Computed values

| Compound | Symmetry | Case | Method | Result |
|---|---|---|---|---|
| RuCo5Al6 | Cmmm | Ni substituting for Co (site 3 of 3), 20% Ni | PBEsol+SOC | density of states within about 0.4 eV of the Fermi energy 0.429 states/eV per atom |
| Y-In-Al compound Y5InAl2 | Fmmm | neutral Al-on-Y antisite defect (4-fold site), 32-atom cell | HSE06 hybrid DFT | density of states within about 0.4 eV of the Fermi energy 0.665 states/eV per atom |
| Ba-Pt-Bi compound BaPtBi | P6_3/mmc | - | DFT (PBEsol) | density of states within about 0.4 eV of the Fermi energy 0.760 states/eV per atom |
| Y4GaTeSe2 | P2/m | neutral Y-site vacancy (next to 1 Ga, 3 Se and 2 Te), 32-atom cell | vdW-DF3-opt2 | density of states within about 0.4 eV of the Fermi energy 0.394 states/eV per atom |
| Rh-Ga compound Rh2Ga5 | P-1 | neutral Rh-on-Ga antisite defect (12-fold site), 28-atom cell | HISS | density of states within about 0.4 eV of the Fermi energy 0.189 states/eV per atom |
| Mg-La-Au-Zn compound MgLaAu4Zn2 | R-3m | Mn dopant on a Mg site, 1 in 4 | HSE06 hybrid DFT | density of states within about 0.4 eV of the Fermi energy 0.375 states/eV per atom; spin polarisation near the Fermi level -1.46 %; total magnetic moment per cell 4.486 Bohr magnetons; highest spin moment of any atom 4.509 Bohr magnetons |
| Ba-Ir compound BaIr | P6_3/mmc | Pd dopant on an Ir site (site 1 of 2), 1 in 16 | r2SCAN meta-GGA | density of states within about 0.4 eV of the Fermi energy 1.068 states/eV per atom |
| Zr-Bi compound ZrBi | P4/nmm | neutral C interstitial, 32-atom cell | r2SCAN meta-GGA | density of states within about 0.4 eV of the Fermi energy 0.551 states/eV per atom |